Ti (space group R-3m), +1.6% [1-100] uniaxial strain, lateral dimensions fixed; DFT (r2SCAN); density of electronic states g(E) within roughly 0.2 eV on either side of the Fermi level 1.114 states/eV per atom; Fermi-surface average of vF 2.925 10⁵ m/s; total energy per atom referenced to zero strain 1.788 meV atom⁻¹; σ_uniaxial (tensile > 0) 2.872 GPa
C2H16Ga9N (space group P21); rVV10; density 2.864 g/cm3; mean nearest-neighbor separation 1.485 angstrom; a-axis lattice constant 6.471 angstrom; lattice constant b 11.26 angstrom; unit cell dimension c 10.94 angstrom; lattice angle β of the conventional cell 97.46 deg
Ge4SeSTe2 (space group I-4); SevenNet-l3i5 (machine-learned potential); V/N 27 Å³ per atom
CuAlTe2 (space group I-42d), -3% biaxial strain in the (001) plane; hybrid DFT (HSE06); a-axis lattice constant 5.888 angstrom; unit cell dimension c 12.38 angstrom; density 5.347 g/cm3; mean nearest-neighbor separation 2.584 angstrom; minimum first-shell distance around Al 2.615 angstrom; longest Al–neighbour distance in the first coordination sphere 2.615 angstrom [measured: unstrained CuAlTe2 (chalcopyrite, I-42d): a = 5.976, c = 11.8 Å (298 K), density 5.5 g/cm³]
Sc2Co9Ga (space group P4/mmm); PBEsol+SOC; total magnetic moment per atom 0.9 μB/atom
Mo2RuCo3 (space group R-3m); DFT (PBEsol); density of electronic states g(E) within roughly 0.2 eV on either side of the Fermi level 1.534 states/eV per atom; spin polarization P close to the Fermi level -17.71 %; max. atomic spin moment ms 0.729 μB
ordered Mg0.125Zn0.875O (space group Cm), (100) biaxial strain, ε = -0.8%; DFT (r2SCAN); conduction-band effective mass 0.22 mₑ
ScIn2AlN4 (space group P4/mmm); hybrid DFT (HSE06); calculated band gap 1.8 eV